First-principles data

tetragonal Ni₂CuGa [P4/mmm] by TPSS (remark: doubtful) => avg. Fermi velocity v_F 3.914 10⁵ m/s
hcp Mg [P63/mmc], +1% biaxial strain in the (0001) plane by DFT-r2SCAN => avg. Fermi velocity v_F 10.39 10⁵ m/s
orthorhombic TaCu₂ [Immm] by DFT (LDA) => avg. Fermi velocity v_F 5.098 10⁵ m/s
monoclinic AuAg [P2₁/m] by DFT-PBEsol (remark: doubtful) => avg. Fermi velocity v_F 10.79 10⁵ m/s
L12 NiPt₃ by LDA (VWN) (remark: doubtful) => avg. Fermi velocity v_F 2.910 10⁵ m/s
BaPdCuGa [R3m] by DFT-r2SCAN (remark: doubtful) => avg. Fermi velocity v_F 5.037 10⁵ m/s
In2Pb [Fm-3m] by DFT-r2SCAN => avg. Fermi velocity v_F 7.624 10⁵ m/s
TiFe2Ga [Fm-3m], +0.75% biaxial strain in the (001) plane by DFT-r2SCAN (remark: doubtful) => avg. Fermi velocity v_F 2.465 10⁵ m/s, spin polarization near the Fermi level -45.05 %, largest local magnetic moment (spin contribution) 2.520 μB, strain energy -9.257 meV/atom, mean biaxial stress (tension positive) 1.570 GPa
tetragonal AlGa₂ [I4/mmm], on the lattice of InGa2 by WC (remark: doubtful) => avg. Fermi velocity v_F 10.55 10⁵ m/s
S [Pm-3m] by DFT-PBEsol (remark: doubtful) => avg. Fermi velocity v_F 15.27 10⁵ m/s
tetragonal Pd₂CuGa [P4/mmm], -1.6% biaxial strain in the (001) plane by DFT-r2SCAN (remark: doubtful) => avg. Fermi velocity v_F 6.050 10⁵ m/s
rhombohedral Si [R3̄m] by DFT-r2SCAN (remark: doubtful) => avg. Fermi velocity v_F 15.59 10⁵ m/s